Relaxed structures from a DFT study of CH2OH adsorbed on Ru(0001) precovered with 11.8 F per nm²

They can include metastable forms and reference structures, such as a clean host or a free molecule. Learned potentials proposed many of the starting structures, and made any amorphous part.

A slab (CF12H3ORu64), relaxed in rev-vdW-DF2 with the first 32 atoms held:
81
Lattice="10.8425 0 0 -5.4212 9.3898 0 0 0 22.5" pbc="T T F"
Ru 0 1.565 6
Ru 2.711 1.565 6
Ru 5.421 1.565 6
Ru 8.132 1.565 6
Ru -1.355 3.912 6
Ru 1.355 3.912 6
Ru 4.066 3.912 6
Ru 6.777 3.912 6
Ru -2.711 6.26 6
Ru 0 6.26 6
Ru 2.711 6.26 6
Ru 5.421 6.26 6
Ru -4.066 8.607 6
Ru -1.355 8.607 6
Ru 1.355 8.607 6
Ru 4.066 8.607 6
Ru 1.355 0.783 8.138
Ru 4.066 0.783 8.138
Ru 6.777 0.783 8.138
Ru 9.487 0.783 8.138
Ru 0 3.13 8.138
Ru 2.711 3.13 8.138
Ru 5.421 3.13 8.138
Ru 8.132 3.13 8.138
Ru -1.355 5.477 8.138
Ru 1.355 5.477 8.138
Ru 4.066 5.477 8.138
Ru 6.777 5.477 8.138
Ru -2.711 7.825 8.138
Ru 0 7.825 8.138
Ru 2.711 7.825 8.138
Ru 5.421 7.825 8.138
Ru -4.062 8.615 10.243
Ru -1.35 8.611 10.241
Ru 0.001 1.57 10.307
Ru 2.707 1.561 10.265
Ru 5.416 1.561 10.283
Ru 8.13 1.559 10.289
Ru -1.334 3.909 10.284
Ru 1.35 3.909 10.278
Ru 4.062 3.916 10.267
Ru 6.775 3.907 10.251
Ru -2.712 6.264 10.253
Ru 0.011 6.257 10.268
Ru 2.704 6.265 10.318
Ru 5.415 6.267 10.256
Ru 1.368 8.621 10.271
Ru 4.062 8.61 10.27
Ru 1.394 0.739 12.338
Ru 4.036 0.725 12.327
Ru 2.743 3.108 12.331
Ru 5.434 3.121 12.309
Ru 8.127 3.209 12.306
Ru 4.166 5.431 12.34
Ru -1.385 5.541 12.314
Ru 6.732 5.484 12.275
Ru -2.728 7.768 12.295
Ru 0.005 7.825 12.307
Ru 5.432 7.838 12.319
Ru 2.709 7.968 12.336
Ru 6.77 0.804 12.413
Ru 9.486 0.795 12.356
Ru 0.004 3.193 12.447
Ru 1.27 5.401 12.353
F 2.717 6.302 13.718
F -0.717 1.954 13.95
F 6.078 2.017 13.962
F 5.516 4.999 13.97
F 2.631 9.331 13.97
F 0.483 4.489 14.057
F 4.029 0.631 14.218
F 1.422 0.682 14.224
F 2.877 3.225 14.215
F 8.094 3.538 14.181
F 5.219 7.798 14.215
C -2.642 7.177 14.346
F 0.237 7.698 14.262
O -1.694 6.1 14.408
H -0.813 6.531 14.639
H -3.607 6.832 14.74
H -2.27 8.084 14.848

A slab (CF12H3ORu64), relaxed in rev-vdW-DF2 with the first 32 atoms held:
81
Lattice="10.8425 0 0 -5.4212 9.3898 0 0 0 22.5" pbc="T T F"
Ru 0 1.565 6
Ru 2.711 1.565 6
Ru 5.421 1.565 6
Ru 8.132 1.565 6
Ru -1.355 3.912 6
Ru 1.355 3.912 6
Ru 4.066 3.912 6
Ru 6.777 3.912 6
Ru -2.711 6.26 6
Ru 0 6.26 6
Ru 2.711 6.26 6
Ru 5.421 6.26 6
Ru -4.066 8.607 6
Ru -1.355 8.607 6
Ru 1.355 8.607 6
Ru 4.066 8.607 6
Ru 1.355 0.783 8.138
Ru 4.066 0.783 8.138
Ru 6.777 0.783 8.138
Ru 9.487 0.783 8.138
Ru 0 3.13 8.138
Ru 2.711 3.13 8.138
Ru 5.421 3.13 8.138
Ru 8.132 3.13 8.138
Ru -1.355 5.477 8.138
Ru 1.355 5.477 8.138
Ru 4.066 5.477 8.138
Ru 6.777 5.477 8.138
Ru -2.711 7.825 8.138
Ru 0 7.825 8.138
Ru 2.711 7.825 8.138
Ru 5.421 7.825 8.138
Ru 6.784 3.934 10.244
Ru 0.005 1.575 10.272
Ru 2.718 1.576 10.269
Ru 5.42 1.567 10.291
Ru 8.14 1.553 10.267
Ru -1.353 3.922 10.272
Ru 1.357 3.923 10.296
Ru 4.07 3.916 10.269
Ru -2.724 6.256 10.282
Ru -0.005 6.268 10.269
Ru 2.707 6.258 10.261
Ru 5.448 6.256 10.289
Ru -4.064 8.608 10.263
Ru -1.35 8.619 10.304
Ru 1.338 8.604 10.274
Ru 4.066 8.614 10.271
Ru 1.376 0.759 12.312
Ru 6.816 0.828 12.337
Ru 9.516 0.817 12.34
Ru -0.069 3.077 12.346
Ru 2.796 3.077 12.348
Ru 8.117 3.127 12.281
Ru 5.453 3.223 12.289
Ru -1.364 5.442 12.326
Ru 4.032 5.524 12.311
Ru 1.327 5.601 12.329
Ru -2.729 7.808 12.308
Ru 2.714 7.854 12.28
Ru 5.396 7.864 12.311
Ru 4.072 0.861 12.373
Ru 0.02 7.801 12.388
Ru 6.755 5.548 12.557
F 1.421 3.937 13.743
F 2.758 9.184 13.909
F -0.879 2.109 14.008
F 7.168 2.171 13.95
F 3.82 2.271 13.998
F 5.999 4.346 14.037
F 1.079 6.877 13.99
F -0.527 9.116 13.951
F -1.112 5.244 14.226
F 3.735 5.637 14.197
F 5.151 8.117 14.207
F 1.527 0.681 14.261
O -2.941 7.702 14.405
C -3.627 6.468 14.492
H -3.517 8.507 14.624
H -2.944 5.713 14.893
H 6.246 6.559 14.988

A slab (CF12H3ORu64), relaxed in rev-vdW-DF2 with the first 32 atoms held:
81
Lattice="10.8425 0 0 -5.4212 9.3898 0 0 0 22.5" pbc="T T F"
Ru 0 1.565 6
Ru 2.711 1.565 6
Ru 5.421 1.565 6
Ru 8.132 1.565 6
Ru -1.355 3.912 6
Ru 1.355 3.912 6
Ru 4.066 3.912 6
Ru 6.777 3.912 6
Ru -2.711 6.26 6
Ru 0 6.26 6
Ru 2.711 6.26 6
Ru 5.421 6.26 6
Ru -4.066 8.607 6
Ru -1.355 8.607 6
Ru 1.355 8.607 6
Ru 4.066 8.607 6
Ru 1.355 0.783 8.138
Ru 4.066 0.783 8.138
Ru 6.777 0.783 8.138
Ru 9.487 0.783 8.138
Ru 0 3.13 8.138
Ru 2.711 3.13 8.138
Ru 5.421 3.13 8.138
Ru 8.132 3.13 8.138
Ru -1.355 5.477 8.138
Ru 1.355 5.477 8.138
Ru 4.066 5.477 8.138
Ru 6.777 5.477 8.138
Ru -2.711 7.825 8.138
Ru 0 7.825 8.138
Ru 2.711 7.825 8.138
Ru 5.421 7.825 8.138
Ru -4.062 8.616 10.248
Ru -1.354 8.613 10.244
Ru 0.006 1.573 10.301
Ru 2.714 1.559 10.269
Ru 5.423 1.564 10.303
Ru 8.143 1.567 10.284
Ru -1.345 3.915 10.293
Ru 1.357 3.916 10.272
Ru 4.071 3.911 10.268
Ru 6.771 3.898 10.272
Ru -2.712 6.272 10.255
Ru 0.013 6.262 10.266
Ru 2.714 6.269 10.295
Ru 5.417 6.263 10.272
Ru 1.371 8.617 10.259
Ru 4.073 8.607 10.275
Ru 4.033 0.743 12.342
Ru 1.353 0.762 12.35
Ru 6.792 0.782 12.345
Ru 9.491 0.77 12.325
Ru 2.702 3.095 12.322
Ru 1.289 5.429 12.342
Ru 4.149 5.406 12.349
Ru 6.811 5.466 12.282
Ru -1.357 5.571 12.321
Ru -2.715 7.801 12.301
Ru 0.022 7.848 12.293
Ru 5.448 7.808 12.328
Ru 2.709 7.946 12.328
Ru 0.019 3.193 12.374
Ru 5.398 3.169 12.406
Ru 8.135 3.194 12.354
F 2.739 6.319 13.735
F 6.297 2.026 13.943
F -1.275 2.318 13.889
F 7.539 4.418 13.984
F 0.466 4.525 14.029
F 4.927 4.499 14.023
F 2.763 9.289 13.957
F 4.061 0.738 14.236
F 1.199 0.806 14.238
F 2.69 3.136 14.204
F 5.267 7.71 14.229
F 0.319 7.827 14.249
O -1.592 6.245 14.429
C -2.565 7.292 14.369
H -0.716 6.701 14.631
H -3.523 6.928 14.761
H -2.213 8.213 14.86

A slab (CF12H3ORu64), relaxed in rev-vdW-DF2 with the first 32 atoms held:
81
Lattice="10.8425 0 0 -5.4212 9.3898 0 0 0 22.5" pbc="T T F"
Ru 0 1.565 6
Ru 2.711 1.565 6
Ru 5.421 1.565 6
Ru 8.132 1.565 6
Ru -1.355 3.912 6
Ru 1.355 3.912 6
Ru 4.066 3.912 6
Ru 6.777 3.912 6
Ru -2.711 6.26 6
Ru 0 6.26 6
Ru 2.711 6.26 6
Ru 5.421 6.26 6
Ru -4.066 8.607 6
Ru -1.355 8.607 6
Ru 1.355 8.607 6
Ru 4.066 8.607 6
Ru 1.355 0.783 8.138
Ru 4.066 0.783 8.138
Ru 6.777 0.783 8.138
Ru 9.487 0.783 8.138
Ru 0 3.13 8.138
Ru 2.711 3.13 8.138
Ru 5.421 3.13 8.138
Ru 8.132 3.13 8.138
Ru -1.355 5.477 8.138
Ru 1.355 5.477 8.138
Ru 4.066 5.477 8.138
Ru 6.777 5.477 8.138
Ru -2.711 7.825 8.138
Ru 0 7.825 8.138
Ru 2.711 7.825 8.138
Ru 5.421 7.825 8.138
Ru -1.38 8.607 10.245
Ru -0.012 1.556 10.271
Ru 2.705 1.565 10.268
Ru 5.426 1.574 10.271
Ru 8.137 1.559 10.303
Ru -1.348 3.91 10.281
Ru 1.339 3.912 10.304
Ru 4.058 3.912 10.271
Ru 6.777 3.903 10.276
Ru -2.709 6.281 10.287
Ru -0.005 6.265 10.273
Ru 2.698 6.258 10.265
Ru 5.421 6.263 10.26
Ru -4.053 8.595 10.279
Ru 1.359 8.613 10.28
Ru 4.049 8.609 10.295
Ru 1.407 0.793 12.314
Ru 4.056 0.76 12.296
Ru 6.731 0.792 12.327
Ru -0.074 3.03 12.345
Ru 2.793 3.102 12.346
Ru 5.362 3.132 12.341
Ru 8.131 3.171 12.339
Ru 6.724 5.441 12.307
Ru -1.388 5.457 12.339
Ru 4.069 5.511 12.305
Ru 1.359 5.579 12.345
Ru -0.063 7.839 12.266
Ru 5.43 7.826 12.302
Ru 9.512 0.811 12.399
Ru 2.647 7.79 12.355
Ru -2.8 7.783 12.534
F 1.312 3.963 13.763
F 5.29 0.125 13.933
F 6.87 2.37 13.896
F -1.337 7.104 13.938
F 3.08 9.136 13.937
F -0.847 1.974 14.031
F 4.056 2.812 14.007
F -1.783 4.389 14.015
F 1.567 6.849 13.997
F 1.621 1.135 14.206
F 6.564 5.132 14.206
F 4.035 5.685 14.251
O 5.628 7.732 14.404
C -3.794 7.745 14.471
H 5.233 6.831 14.632
H -3.471 8.708 14.882
H -3.405 6.854 14.97

A slab (CF12H3ORu64), relaxed in rev-vdW-DF2 with the first 32 atoms held:
81
Lattice="10.8425 0 0 -5.4212 9.3898 0 0 0 22.5" pbc="T T F"
Ru 0 1.565 6
Ru 2.711 1.565 6
Ru 5.421 1.565 6
Ru 8.132 1.565 6
Ru -1.355 3.912 6
Ru 1.355 3.912 6
Ru 4.066 3.912 6
Ru 6.777 3.912 6
Ru -2.711 6.26 6
Ru 0 6.26 6
Ru 2.711 6.26 6
Ru 5.421 6.26 6
Ru -4.066 8.607 6
Ru -1.355 8.607 6
Ru 1.355 8.607 6
Ru 4.066 8.607 6
Ru 1.355 0.783 8.138
Ru 4.066 0.783 8.138
Ru 6.777 0.783 8.138
Ru 9.487 0.783 8.138
Ru 0 3.13 8.138
Ru 2.711 3.13 8.138
Ru 5.421 3.13 8.138
Ru 8.132 3.13 8.138
Ru -1.355 5.477 8.138
Ru 1.355 5.477 8.138
Ru 4.066 5.477 8.138
Ru 6.777 5.477 8.138
Ru -2.711 7.825 8.138
Ru 0 7.825 8.138
Ru 2.711 7.825 8.138
Ru 5.421 7.825 8.138
Ru -0.009 6.269 10.25
Ru -0.002 1.571 10.279
Ru 2.703 1.565 10.307
Ru 5.399 1.565 10.268
Ru 8.123 1.574 10.262
Ru -1.363 3.918 10.259
Ru 1.349 3.901 10.278
Ru 4.056 3.914 10.299
Ru 6.761 3.919 10.281
Ru -2.721 6.263 10.272
Ru 2.711 6.257 10.273
Ru 5.404 6.27 10.279
Ru -4.083 8.611 10.291
Ru -1.352 8.611 10.264
Ru 1.33 8.617 10.284
Ru 4.075 8.601 10.274
Ru 1.294 0.789 12.346
Ru 6.755 0.786 12.293
Ru 9.428 0.793 12.311
Ru -0.016 3.14 12.343
Ru 5.424 3.088 12.312
Ru 8.104 3.129 12.32
Ru 2.672 3.165 12.344
Ru -1.351 5.524 12.307
Ru 1.337 5.498 12.303
Ru 6.787 5.492 12.321
Ru 2.664 7.841 12.294
Ru -2.69 7.864 12.277
Ru 4.028 0.783 12.443
Ru 4.049 5.534 12.393
Ru 5.365 7.824 12.419
Ru -0.023 7.851 12.438
F 1.296 2.389 13.926
F 6.96 2.49 13.949
F -1.329 3.867 13.876
F 3.59 4.254 13.951
F -1.054 6.76 13.983
F 4.528 6.76 14.022
F -4.745 8.93 13.981
F -2.222 9.078 14.007
F 4.503 1.877 14.059
F 9.253 0.896 14.208
F 6.9 5.444 14.219
F 1.331 5.569 14.284
C 0.956 8.666 14.263
O 2.144 7.917 14.398
H 6.611 0.341 14.476
H 1.888 6.942 14.599
H 0.151 8.34 14.939

A slab (CF12H3ORu64), relaxed in rev-vdW-DF2 with the first 32 atoms held:
81
Lattice="10.8425 0 0 -5.4212 9.3898 0 0 0 22.5" pbc="T T F"
Ru 0 1.565 6
Ru 2.711 1.565 6
Ru 5.421 1.565 6
Ru 8.132 1.565 6
Ru -1.355 3.912 6
Ru 1.355 3.912 6
Ru 4.066 3.912 6
Ru 6.777 3.912 6
Ru -2.711 6.26 6
Ru 0 6.26 6
Ru 2.711 6.26 6
Ru 5.421 6.26 6
Ru -4.066 8.607 6
Ru -1.355 8.607 6
Ru 1.355 8.607 6
Ru 4.066 8.607 6
Ru 1.355 0.783 8.138
Ru 4.066 0.783 8.138
Ru 6.777 0.783 8.138
Ru 9.487 0.783 8.138
Ru 0 3.13 8.138
Ru 2.711 3.13 8.138
Ru 5.421 3.13 8.138
Ru 8.132 3.13 8.138
Ru -1.355 5.477 8.138
Ru 1.355 5.477 8.138
Ru 4.066 5.477 8.138
Ru 6.777 5.477 8.138
Ru -2.711 7.825 8.138
Ru 0 7.825 8.138
Ru 2.711 7.825 8.138
Ru 5.421 7.825 8.138
Ru 2.72 1.58 10.249
Ru 5.422 1.574 10.245
Ru -1.353 8.626 10.246
Ru -0.009 1.567 10.278
Ru 8.144 1.555 10.303
Ru -1.354 3.905 10.294
Ru 1.347 3.917 10.287
Ru 4.069 3.918 10.267
Ru 6.77 3.909 10.268
Ru -2.723 6.24 10.251
Ru -0.008 6.256 10.269
Ru 2.707 6.264 10.292
Ru 5.415 6.263 10.271
Ru -4.077 8.614 10.263
Ru 1.361 8.611 10.287
Ru 4.064 8.609 10.291
Ru 1.417 0.781 12.302
Ru 4.013 0.755 12.322
Ru 6.703 0.801 12.342
Ru 8.092 3.136 12.346
Ru 2.696 3.153 12.326
Ru -1.377 5.503 12.332
Ru 1.332 5.496 12.319
Ru 4.063 5.5 12.342
Ru 6.768 5.474 12.326
Ru -2.66 7.787 12.254
Ru -0.023 7.848 12.305
Ru 5.496 7.834 12.333
Ru 9.483 0.771 12.435
Ru -0.023 3.101 12.364
Ru 5.385 3.125 12.351
Ru 2.713 7.866 12.367
F -0.062 4.647 13.893
F 1.324 7.084 13.898
F -0.471 1.845 13.991
F -1.663 7.05 13.966
F 3.431 8.944 13.998
F 6.53 0.693 14.231
F 5.331 3.134 14.234
F 8.134 3.176 14.223
F 2.493 3.309 14.211
F 6.869 5.517 14.202
F 3.956 5.638 14.218
F 5.856 7.958 14.264
O 1.938 0.606 14.374
C 3.374 0.588 14.367
H -3.925 9.128 14.644
H 3.748 1.532 14.789
H -1.654 9.084 14.866

A slab (F12Ru64), relaxed in rev-vdW-DF2 with the first 32 atoms held:
76
Lattice="10.8425 0 0 -5.4212 9.3898 0 0 0 22.5" pbc="T T F"
Ru 0 1.565 6
Ru 2.711 1.565 6
Ru 5.421 1.565 6
Ru 8.132 1.565 6
Ru -1.355 3.912 6
Ru 1.355 3.912 6
Ru 4.066 3.912 6
Ru 6.777 3.912 6
Ru -2.711 6.26 6
Ru 0 6.26 6
Ru 2.711 6.26 6
Ru 5.421 6.26 6
Ru -4.066 8.607 6
Ru -1.355 8.607 6
Ru 1.355 8.607 6
Ru 4.066 8.607 6
Ru 1.355 0.783 8.138
Ru 4.066 0.783 8.138
Ru 6.777 0.783 8.138
Ru 9.487 0.783 8.138
Ru 0 3.13 8.138
Ru 2.711 3.13 8.138
Ru 5.421 3.13 8.138
Ru 8.132 3.13 8.138
Ru -1.355 5.477 8.138
Ru 1.355 5.477 8.138
Ru 4.066 5.477 8.138
Ru 6.777 5.477 8.138
Ru -2.711 7.825 8.138
Ru 0 7.825 8.138
Ru 2.711 7.825 8.138
Ru 5.421 7.825 8.138
Ru 0.01 1.556 10.291
Ru 2.714 1.561 10.266
Ru 5.417 1.556 10.291
Ru 8.134 1.564 10.27
Ru -1.355 3.916 10.285
Ru 1.361 3.912 10.278
Ru 4.064 3.912 10.277
Ru 6.779 3.915 10.28
Ru -0.001 6.25 10.272
Ru -2.707 6.257 10.278
Ru 2.713 6.255 10.296
Ru 5.425 6.251 10.271
Ru -4.059 8.614 10.269
Ru -1.357 8.613 10.27
Ru 1.358 8.603 10.275
Ru 4.067 8.602 10.278
Ru 1.364 0.772 12.34
Ru 4.062 0.775 12.341
Ru 6.79 0.768 12.325
Ru 9.484 0.777 12.318
Ru -0.008 3.123 12.303
Ru 2.712 3.123 12.33
Ru 5.43 3.125 12.305
Ru 8.129 3.099 12.346
Ru 1.29 5.448 12.337
Ru 4.149 5.44 12.35
Ru 6.763 5.484 12.338
Ru -2.709 7.809 12.303
Ru -0.005 7.832 12.322
Ru 5.432 7.833 12.322
Ru 2.708 7.89 12.334
Ru -1.332 5.479 12.366
F 2.734 6.229 13.792
F -1.31 2.368 13.918
F 6.718 2.374 13.918
F -2.682 6.303 13.911
F -0.003 4.859 13.955
F 5.429 4.867 13.959
F 2.685 9.266 13.951
F 1.267 0.81 14.225
F 4.157 0.812 14.226
F 2.709 3.286 14.217
F 0.067 7.743 14.215
F 5.364 7.748 14.214
